Computed values

h-BN (P6$_{3}$/mmc, #194), carbon–vacancy complex ($\mathrm{C_{B}}$–$\mathrm{V_{N}}$), at the measured lattice, charge 0, atom: B with 2 N at 1.46 to 1.53 Å and 1 B at 1.99 Å, 1.3 Å from the defect by PBEsol ΔSCF on r2SCAN geometries (remark: such values missed their lab check, which had only other elements) => B 1s core-level shift relative to the perfect crystal -0.30 eV
zinc-blende Si$_{0.5}$Ge$_{0.5}$ (F$\bar{4}$3m, #216), boron–antimony complex ($\mathrm{B_{Ge}}$–$\mathrm{Sb_{Si}}$), an ordered alloy, charge 0, atom: B with 3 Si at 2.08 Å and 1 Sb at 2.33 Å, part of the defect by PBEsol ΔSCF on r2SCAN geometries (remark: such values missed their lab check, which had only other elements; one k-point can split like atoms by about 0.3 eV) => B 1s core-level shift with respect to B_Ge in the -1 charge state 0.58 eV